Computed values

Sc6As2Te3Se (space group P-1), substitutional phosphorus on the tellurium site (site 1 of 2), 1 out of 9 by DFT-LDA (remark: doubtful: it includes the strain energy of another functional's geometry) → energy of substitution -0.6 eV
YbCuAs2(100) surface (space group P4/nmm), slab thickness = 5.8 Å by HSE06 hybrid DFT (remark: doubtful: it includes the strain energy of another functional's geometry) → surface energy 1.1 J/m^2
CdHg4Se3Te2(100) surface (space group Imm2), slab thickness = 8.9 Å by HSE06 hybrid DFT → EA 4.4 eV
Tl3FeCl5 (space group Fmmm) by HSE12s (remark: doubtful) → computed largest gap near EF 3.871 eV